First-principles data

According to r²SCAN, tulameenite (FePt2Cu) has a largest site-resolved magnetic moment of 3.50 Bohr magnetons, a saturation magnetization of 0.00 T, an absolute spin polarisation at the Fermi level of 0.00 % and an energy gain of the FM state over the most stable alternative spin configuration of -142 meV per magnetic atom.
At the r²SCAN level, tetragonal Ti3Zn2Al2 (space group I4/mmm, tetragonal) (remark: the magnetic order is undecided) shows a largest site-resolved magnetic moment of 0.79 Bohr magnetons, a saturation magnetization of 0.00 T, an absolute spin polarisation at the Fermi level of 0.00 % and an energy gain of the FM state over the most stable alternative spin configuration of 0.0 meV per magnetic atom.